First-principles data

crystal; case; method; remark; result
bare Mo(110); ordered monolayer of the sulfonic acid C12H26O3S (R-SO3H → RSO3* + ½ H2, R = dodecyl), 3.58 molecules per nm², 1 per cell; rev-vdW-DF2; -; "number of gauche defects in the chains 0 per cell; number of adsorbate–surface bonds averaged over the molecules 3 per molecule; mean O_ads–Mo_surf bond length 2.26 Å"
Cu(111) (clean surface); ordered monolayer of the thiol C8H18S (R-SH → RS* + ½ H2, R = octyl), 1-molecule cell, 3.64 molecules/nm²; rev-vdW-DF2; without the metal adatoms that real thiolates bind; "number of gauche defects in the chains 0 per cell; number of adsorbate–surface bonds averaged over the molecules 3 per molecule; mean S_ads–Cu_surf bond length 2.48 Å"